{"formula": "MoCl5 on Si-CH3-terminated α-cristobalite SiO2(101) (4.9 Si-CH3 per nm²)", "case": "coverage 0.61 per nm², intact", "xc": "r2SCAN+rVV10", "remark": "at best metastable, as a reacted form is lower in r2SCAN+rVV10", "distortion energy of the surface on adsorption [eV]": 0.03, "adsorbate deformation energy [eV]": 0.01, "ΔE_int of the deformed adsorbate and slab [eV]": -0.42, "nonlocal dispersion contribution to the adsorption energy [eV]": -0.32, "ΔZPE_ads [eV]": 0.02, "maximum adsorbate vibrational wavenumber (harmonic approximation) [cm-1]": 449}
{"formula": "fragmentation of adsorbed Ni(CO)4 into Ni(CO)3 and CO adspecies on Al-terminated NiAl(100)", "xc": "r2SCAN+rVV10//rev-vdW-DF2", "remark": "this method puts whole depositions too far uphill", "reaction energy at infinite separation of the adsorbed species [eV]": -1.05}
{"formula": "C_O-F complex near the a-HfO2/a-InGaZnO4 interface", "case": "0.9 Å into the amorphous InGaZnO4 from interface 1", "xc": "HSE06 hybrid DFT", "remark": "one site in one model", "spin-only total magnetic moment of the supercell, charge state +3 [μ_B]": 0.00}
{"formula": "carborundum (SiC)", "sg": "P6_3mc", "case": "N on C's site at the Si core of the Frank partial of vacancy type, 4H polytype, Burgers vector 1/4[0001], line along ⟨11-20⟩, fault plane (0001), lowest core structure found, one defect per 12.3 Å of line", "xc": "HSE06 on r2SCAN geometries", "remark": "the same calculation in r2SCAN missed its lab check in Si", "defect–dislocation interaction energy at defect charge q = +1, with attraction counted as positive [eV]": 0.39}
{"formula": "Be_i in amorphous Cu50Ta50", "case": "relaxed from the largest voids, mean over sites", "xc": "r2SCAN meta-GGA", "remark": "a learned potential made the glass", "magnetic moment on Be at its relaxed site [μ_B]": 0, "relaxed NN distance around Be [angstrom]": 2.11}
{"formula": "a-In–Ga–Zn–O with cation ratio In:Ga:Zn = 5:1:6", "case": "In atom (with a share of the trapped electrons; neighbours O at 2.14, 2.21 and 2.25 Å; nearest metal Zn at 2.72 Å; 1.44 Å from the defect) at an O vacancy with one H 2.1 Å away (charge -1; as H on metal; the missing O was bonded to 2 In and 2 Zn; the metals nearest to the vacant site are In at 1.4 Å, Zn at 2.2 Å, Zn at 2.6 Å, Zn at 2.7 Å and In at 2.7 Å)", "xc": "LAK on r2SCAN geometries", "remark": "such values missed their lab check, which had only other elements; a learned potential made the glass; the structure isn't a minimum in HSE06; it may ionize in a larger cell; metals trap two of the electrons, and in HSE06 such forms are almost never as stable as charge +1; the sign means little, as η is near 1", "¹¹⁵In quadrupolar coupling constant C_Q [MHz]": 186, "asymmetry parameter η of the electric field gradient tensor": 0.91}
{"formula": "SiH2I2* → SiH2I* + I* on Co/Si-terminated CoSi(100) with 1.9 Cp/nm² preadsorbed", "case": "1.56 nm² cell", "xc": "r2SCAN+rVV10//rev-vdW-DF2", "remark": "not checked against measurements; it may split as it lands; the slab's lower magnetic state isn't used", "reaction energy at infinite separation of the adsorbed species [eV]": -0.55}
{"formula": "perovskite CaTiO3:Na,Ta (1 Na_Ca + 1 Ta_Ti per 8 f.u.)", "case": "one quasi-random cell, stress-free, space group P1, pseudocubic axes a ≤ b ≤ c", "xc": "DFT-LDA", "remark": "not checked against measurements; the perovskite cell's tilts and polarity may come from its cation order", "average cation–anion–cation bond angle between linked octahedra [deg]": 153.0, "max. cell-angle deviation from 90° [deg]": 1.2}
{"formula": "antipolar Pbca Hf0.5Zr0.5O2 (100) slab in vacuum (6 cation layers)", "case": "indexed on a 10.0 × 5.2 × 5.1 Å cell, Hf and Zr in alternate planes, with 2 × (O added as a peroxide) on each face per 27 Å² cell", "xc": "one-shot HSE06 on r2SCAN+rVV10 orbitals and geometries", "remark": "not checked against measurements; the bare film is only metastable", "energy to add oxygen from O2 to the adsorbate-free film as peroxide, per added atom (negative if downhill) [eV]": 0.275, "IE shift vs. bare film (from bulk E_v, avg. of both faces) [eV]": 1.73}
{"formula": "lanthanum-doped o-Hf0.75Zr0.25O2 (Pbcn), dopant content 6.25% of cation sites, compensating oxygen-vacancy content 1.56% of oxygen sites", "case": "stress-free, one quasi-random Hf23Zr7La2O63 cell", "xc": "r2SCAN+rVV10", "average QTAIM atomic charge of La [e]": 2.16, "average QTAIM atomic charge of Hf [e]": 2.73, "average QTAIM atomic charge of Zr [e]": 2.69, "average QTAIM atomic charge of O [e]": -1.36}
{"formula": "the aqueous conversion of [LaCl2(OH)(H2O)4] (distorted pentagonal bipyramidal, singlet) to [LaCl2(OH)(H2O)6] (tricapped trigonal prismatic, singlet)", "case": "balanced by liquid water", "xc": "PBE0-D3(BJ)/SMD//B3LYP-D4 with no outer waters", "remark": "not checked against measurements", "ΔG⦵ at 25 °C [kJ mol⁻¹]": 14.8}
{"formula": "added helium atom in amorphous Ti35Si22N43", "case": "in one cell, at the highest saddle of the easiest endless path, with nearby atoms Ti 1.93, Ti 2.21, N 2.25 Å away, without zero-point energy", "xc": "r2SCAN meta-GGA", "remark": "not checked against measurements; for H in metallic glasses such barriers are mostly above the measured ones; a learned potential made the glass", "activation energy for helium permeation per atom, relative to the gas [eV]": 2.68}
{"formula": "gaseous MnCp(CO)(SMe2)", "case": "name: carbonyl(cyclopentadienyl)(dimethyl sulfide)manganese", "xc": "G0W0@ωB97X-D3(BJ)//ωB97X-D3(BJ)", "remark": "not checked against measurements", "binding energy of occupied level 25, counted from the highest, with levels of like energy grouped [eV]": 20.3, "binding energy of occupied level 26, counted from the highest, with levels of like energy grouped [eV]": 22.2, "binding energy of occupied level 27, counted from the highest, with levels of like energy grouped [eV]": 23.4, "binding energy of occupied level 28, counted from the highest, with levels of like energy grouped [eV]": 25.7, "binding energy of occupied level 29, counted from the highest, with levels of like energy grouped [eV]": 26.6, "binding energy of occupied level 30, counted from the highest, with levels of like energy grouped [eV]": 32.5}
{"formula": "indium monophosphide (InP)", "case": "(O_{P}–S_{P}) defect complex, charge +1, spin 1/2, about Cs symmetry, nucleus: In with 1 O at 2.30 Å and 3 P at 2.57 to 2.59 Å, 3.74 Å from the atom with the most spin, mean of 2 alike", "xc": "PBEsol on HSE06 geometries", "remark": "this charge is never the stable one", "spin-up minus spin-down electron count in the atom's Voronoi cell [electrons]": 0.066}
{"formula": "the aqueous cleavage of the Ge-Si bond of GeH2(SiH3)-SiH3 (a cluster model of SiGe) by water", "case": "6 further explicit waters, in pure water, direct path with no adduct", "xc": "r2SCAN-D4/SMD//B3LYP-D4", "remark": "this method missed its lab check; no saddle was found, so a constrained structure stands in for it", "Gibbs energy of the first transition state relative to the separated reactants (Ge-O forms, Ge-Si breaks and 2 H transfers, 25 °C) [kJ/mol]": 186.1}
{"formula": "amorphous Si3N4 functionalized with NH2 (4.3/nm²) and NH (4.3/nm²)", "case": "etch step (*N)2(*NH)SiF + HCl(g) → (*N)2SiClF···*NH2 (HCl adding across the Si-N back bond (to *NH)), at the Si that starts bonded to F at 1.61, N at 1.70, N at 1.78 and N at 1.82 Å, 1.16 nm² cell", "xc": "rev-vdW-DF2//r2SCAN+rVV10", "remark": "r2SCAN+rVV10 missed its lab check on barriers; a barrierless path may exist; a higher saddle may lie on the way; a proton is already shared or passed in the adsorbed state; its edge-sharing tetrahedra may be unusually reactive; one patch of a glass that a learned potential made; one site of one small amorphous model; other bonds change too; the surface is metastable, as it has a lower form", "E(TS) − E(adsorbed reactants) [eV]": 1.29}